Computed values

| Compound | Symmetry | System | Functional | WF [eV] |
|---|---|---|---|---|
| rhombohedral Ni2TeSe3 | R-3m, no. 166 | atomically thin sheet, layer count 2 | rVV10 | 5.0 |
| LaRh4Ge2 | P42/mnm | (100) surface, 11.6 Å film | BEEF-vdW | 4.6 |
| orthorhombic La5NiTe2(010) surface | Pbam, no. 55 | 6.3 Å slab | LDA | 3.1 |
| In2Te | - | thin film exposing the (110) face, ≈12-Å-thick layer | LDA | 4.4 |
| Ta5Mo4 | I4/mmm | (110) surface, 13.6 Å film | r2SCAN | 4.8 |
| cubic Li2NiIn(110) surface | F-43m, no. 216 | 10.8 Å slab | WC | 3.8 |
| In3Te | P4/mmm | (110) surface, 8.3 Å film | r2SCAN | 4.3 |
| tetragonal TaNbC2(100) surface | P4/nmm, no. 129 | 9.4 Å slab | PBEsol | 4.0 |
| orthorhombic BaGa2Si2(100) surface | Cmcm, no. 63 | 8.5 Å slab | PBEsol | 3.5 |
| monoclinic PdNi2Sn4(110) surface | C2/m, no. 12 | 7.8 Å slab | BEEF-vdW | 4.7 |
| tetragonal TaNb2Mo3(101) surface | P4/mmm, no. 123 | 12.1 Å slab | HSE06 | 3.7 |
| monoclinic CaAg3Ga3(010) surface | P21/m, no. 11 | 4.4 Å slab | PBEsol | 4.0 |